- MgPtIn, (100)-cut slab, with a thickness of about 14 Å: HSE06 density of states within about 0.2 eV of the Fermi level 0.201 states/eV per atom
- cubic V2MoFe(110) in Fm-3m, slab thickness = 6.2 Å: HISS+SOC density of states within about 0.2 eV of the Fermi level 0.574 states/eV per atom
- tetragonal Sn4SbAs2(101) in I-42m, slab thickness = 15.7 Å: LDA density of states within about 0.2 eV of the Fermi level 0.398 states/eV per atom
- tetragonal Sc5Ag4Zn(110) in P4/mmm, slab thickness = 9.5 Å: r2SCAN density of states within about 0.2 eV of the Fermi level 0.968 states/eV per atom
- hexagonal TiPtGa(11-20) in P63/mmc, slab thickness = 4.4 Å: r2SCAN density of states within about 0.2 eV of the Fermi level 0.854 states/eV per atom
- trigonal Fe7Ni2 in P-3m1: PBEsol density of states within about 0.2 eV of the Fermi level 1.170 states/eV per atom, spin polarisation near the Fermi level -62.32 %, shear modulus (Hill average) 80.52 GPa, Young's modulus (Hill average) 213.0 GPa, elastic constant C11 345.4 GPa, elastic constant C12 145.5 GPa
- Pt in Fm-3m, (001) surface, 9.8 Å film: HSE06 density of states within about 0.2 eV of the Fermi level 1.093 states/eV per atom
- monoclinic CoPt2Ni4(100) in C2/m, slab thickness = 8.4 Å: HSE06 density of states within about 0.2 eV of the Fermi level 0.298 states/eV per atom, spin polarisation near the Fermi level -15.65 %, largest spin moment on one atom 2.344 μB
- WCo2Al in P4/mmm: WC density of states within about 0.2 eV of the Fermi level 0.455 states/eV per atom, mean Fermi velocity 3.969 10⁵ m/s
- tetragonal Zr2Ta2Rh(101) in I4/mmm, slab thickness = 9.7 Å: HSE06 density of states within about 0.2 eV of the Fermi level 0.695 states/eV per atom
- rhombohedral Mg3Ni2In2 in R-3m: r2SCAN+rVV10 density of states within about 0.2 eV of the Fermi level 0.316 states/eV per atom
- hexagonal Pd3Cu(0001) in P63/mmc, slab thickness = 8.9 Å: LDA density of states within about 0.2 eV of the Fermi level 1.287 states/eV per atom